[PBEsol] Co3NiSi8 [Cmmm, no. 65]: unit-cell edge length a = 7.526 angstrom, b-axis lattice constant = 10.65 angstrom, c = 3.762 angstrom